Calculated properties

- amorphous-phase InGaZnO4, Ga atom (bonded to 4 O; 3.23 Å from the defect) at interstitial H (charge -1; as H on metal; nearest metals In at 1.8 Å, Zn at 2.0 Å, Ga at 2.9 Å, Ga at 3.0 Å and Ga at 3.2 Å): LAK on r²SCAN geometries (remark: such values missed their lab check; a learned potential made the glass; usually not the lowest form at this charge; includes a lasting rearrangement of the glass) quadrupole coupling C_Q of ⁷¹Ga 15.1 MHz
- the reaction SiH3N(CH3)2* → SiH2N(CH3)2* + H* on Si-terminated PtSi(011) (axes b < a < c): optB88-vdW//rev-vdW-DF2 (remark: not checked against measurements) reaction energy (each species adsorbed separately) -1.00 eV
- isolated system of one neutral beryllium atom and one neutral bismuth atom, lowest electronic state found, head-on collision, by centre-of-mass energy: scalar-relativistic PBE0 (remark: not checked against measurements) distance of closest approach (at 300 eV) 0.627 Å, distance of closest approach (at 1000 eV) 0.4103 Å, distance of closest approach (at 3000 eV) 0.2619 Å
- monoclinic hafnia in P21/c, substitutional In on the Hf site, net spin 1 μB at charge 0 and 0 μB at charge -1: DD-r²SCAN (remark: the same atoms are lower as another defect; such barriers missed their lab check, and real ones can be far lower) classical capture barrier from the configuration-coordinate curves (electron capture at charge 0) 2.30 eV
- gas-phase dissociation ZnEt(CF3)⁺ → Zn(CF3) + C2H5⁺: ωB97M-V//ωB97X-D3(BJ) (remark: not checked against measurements) dissociation energy at 0 K 1.69 eV
- asymmetric 81° grain boundary (4 -1 -3)/(2 -1 -15) in D023 Al3Zr: r²SCAN + Landauer transport (remark: this method missed its lab check on pure metals' clean boundaries; a form of nearly equal energy has another resistance) specific resistance 3.25 fΩ m², mean electron reflection probability (incident from the (4 -1 -3) grain) 60.5 %, mean electron reflection probability (incident from the (2 -1 -15) grain) 50.3 %, Landauer conductance per area 0.1702 ×10¹⁵ S/m²
- a free-standing (011) film of 8 cation layers cut from polar orthorhombic (Pca21) ZrO2, polar axis c, with 1 × (O replaced by NH) on each face per 38 Å² cell, faces named by its polarization as cut: one-shot HSE06 on r²SCAN+rVV10 orbitals and geometries (remark: not checked against measurements; the film left that phase as it relaxed, and what it became depends on the search; sensitive to the arrangement of H; the k-mesh can miss a band edge) ionisation energy (polarization's positive face) 6.10 eV, ionisation energy (polarization's negative face) 6.10 eV, electron affinity (polarization's positive face) 1.32 eV, electron affinity (polarization's negative face) 1.32 eV, calculated band gap (counting any surface states) 4.77 eV
- amorphous In-Ga-Zn oxide (In:Ga:Zn = 3:1:2), O atom (bonded to 2 In and 1 Ga; 2.73 Å from the defect) at interstitial H (charge -1; as H on metal; nearest metals Zn at 1.7 Å, Zn at 1.7 Å, In at 3.0 Å, In at 3.2 Å and Ga at 3.3 Å): HSE06 on r²SCAN geometries (remark: such values missed their lab check; a learned potential made the glass; the structure isn't a minimum in HSE06; usually not the lowest form at this charge; includes a lasting rearrangement of the glass) quadrupole coupling C_Q of ¹⁷O 5.56 MHz
- rutile (titanium dioxide), substitutional Mg on the Ti site, charge -1, spin 1/2, about Cs symmetry, nucleus: O with 3 Ti at 1.93 to 2.01 Å, 2.76 Å from the atom with the most spin, mean of 2 alike: r²SCAN on HSE06 geometries (remark: this charge is never the stable one; in a test radical the isotropic part was over 25% off the all-electron value) isotropic ¹⁷O hyperfine coupling a -4.31 MHz, axial ¹⁷O hyperfine coupling b (A∥ = a + 2b) -4.30 MHz
- Ru in P63/mmc, free-standing 1.07 nm thick (0001) film, 5 atomic layers, with 7.9 H atoms/nm² adsorbed in an ordered layer on the top face, 300 K, current along [1-100]: RPBE on rescaled r²SCAN geometries (remark: not checked against measurements) ballistic conductance per width (Fermi level shifted by -0.2 eV) 19.8 G₀/nm, ballistic conductance per width (Fermi level shifted by -0.1 eV) 21.4 G₀/nm, ballistic conductance per width (Fermi level shifted by +0.1 eV) 21.8 G₀/nm, ballistic conductance per width (Fermi level shifted by +0.2 eV) 21.8 G₀/nm
- the reaction Al(N(CH3)2)3* → Al(N(CH3)2)2* + N(CH3)2* on Al-terminated γ-TiAl(110): harmonic transition-state theory on rev-vdW-DF2 (remark: this method missed its lab check on barriers) log10 of the forward rate constant in s⁻¹ (200 °C) 6.1, log10 of the forward rate constant in s⁻¹ (300 °C) 7.2, log10 of the forward rate constant in s⁻¹ (400 °C) 8.0, log10 of the backward rate constant in s⁻¹ (300 °C, per site at unit coverages) 3.9, log10 of the reaction probability per collision from the gas (300 °C) 0.0
- third transition state in the aqueous cleavage of the Hf-N bond of Hf(NH2)3-NHHf(NH2)3 (a cluster model of a nitrogen-rich nitride of Hf) by HF2⁻, 3 further explicit waters, etchant at 1 mol/L, a path on which the metal first binds the new group; at this point: H transfer: ωB97M-V/SMD//B3LYP-D4 Hf-N Wiberg bond order (bond to the leaving group) 0.30, intrinsic atomic orbital charge on the central Hf 1.56 e, intrinsic atomic orbital charge on the leaving N -0.98 e
- vitreous Ga2O3, reaction Ga-O + H2O → Ga-OH + H-O of one molecule with one Ga-O bond, lowest found in a search over such bonds: PBE0-D3(BJ) on r²SCAN+rVV10 geometries (remark: the same calculation in r2SCAN+rVV10 missed its lab check on reaction energies; a learned potential made the glass; the search is unsure in glasses with a metal; the attacked bond doesn't fully break) reaction energy (from the free gas and the empty glass, negative if favourable) -1.13 eV
- GaN in the NaCl (B1) structure containing 8.33% ytterbium on the metal sites, stress-free, one quasi-random Ga44Yb4N48 cell: HSE06 on r²SCAN+rVV10 geometries (remark: this method missed its lab check; 4f levels left out) calculated band gap (counting any defect levels) 1.86 eV
- TiN (titanium nitride), r2SCAN structure: r²SCAN + Boltzmann transport with a constant mean free path (remark: not checked against measurements) transverse orbital magnetoresistance Δρ/ρ (averaged over three axes, with field times mean free path at 100 T nm) 0.24 %, transverse orbital magnetoresistance Δρ/ρ (averaged over three axes, with field times mean free path at 1000 T nm) 7.8 %, longitudinal orbital magnetoresistance Δρ/ρ (averaged over three axes, with field times mean free path at 100 T nm) 0.099 %, longitudinal orbital magnetoresistance Δρ/ρ (averaged over three axes, with field times mean free path at 1000 T nm) 2.0 %
- adsorbed CH2NH2 on Hf/N-terminated HfN(100): rev-vdW-DF2 (remark: the program warned about an electronic state) shortest bond from adsorbate C to surface Hf 2.37 Å, shortest bond from adsorbate N to surface Hf 2.39 Å, longest C-H bond length within the adsorbate 1.11 Å, C-N bond length within the adsorbate 1.53 Å, N-H bond length within the adsorbate 1.03 Å